Computed values

We ran PET-OMat-S (machine-learned potential) on KMgP (P4/nmm) and found that its Hill-averaged shear modulus G_H is 20.36 GPa, its isotropic Young's modulus in the Voigt–Reuss–Hill (VRH) scheme is 49.66 GPa, its second-order elastic constant C11 is 72.04 GPa, its second-order elastic constant C12 is 8.99 GPa, its second-order elastic constant C13 is 16.64 GPa and its second-order elastic constant C33 is 41.89 GPa.
When NaNbO3 (R3m) (+4.5% shear, axes [1-100] and [11-20]) is calculated with GGA-PBEsol, the electron band mass is 0.47 m_e.
We ran r²SCAN on HgTe (P3_221) (under biaxial strain of +2.25% in the (0001) plane, other dimensions fixed) and found that its energy difference ΔE with respect to the unstrained lattice is 2.374 meV per atom and its mean biaxial stress (tension positive) is 0.471 GPa.
When CuAgIn5Sn (P4mm) (at a pressure of 0.5 GPa) is calculated with r²SCAN, the volumetric strain is -0.988 %.
When spinel Ni2GeO4 (-0.75% biaxial strain parallel to (001)) is calculated with r²SCAN, the average volume per atom is 9.9 A^3/atom.
We ran PET-MAD-S 1.6 (machine-learned potential) on AgCu2Sn (Fm-3m) (+3% biaxial strain parallel to (111)) and found that its average volume per atom is 16.3 A^3/atom.
When MnNBr (Cmmm) (at 6 GPa) is calculated with HSE, the calculated energy gap is 0.00 eV.
We ran PET-OMat-S (machine-learned potential) on In2Ga2PAs3 (Pm) and found that its lowest Γ-point phonon frequency excluding acoustic modes (imaginary reported as negative) is 40.55 1/cm.